Simulation summary

Q: What does r2SCAN+rVV10 on rev-vdW-DF2 geometries give for an ordered monolayer of the carboxylic acid C7HF5O2 (R-COOH → RCOO* + ½ H2, R = pentafluorophenyl) on clean nickel (111) surface (packing density 2.75 molecules/nm², 1 per supercell) (remark: not checked against measurements; uncertain by about 0.2 μB)?
A: The change in the ferromagnetic slab's spin moment on coating is 0.5 μB per molecule.

Task: estimate the rev-vdW-DF2 result for an ordered monolayer of the carboxylic acid C8H8O2 (R-COOH → RCOO* + ½ H2, R = benzyl) on clean cobalt (0001) surface (packing density 4.76 molecules/nm², 2 per supercell) (remark: not checked against measurements; uncertain by about 0.2 μB).
Answer: change in the ferromagnetic slab's spin moment on coating 0.0 μB per molecule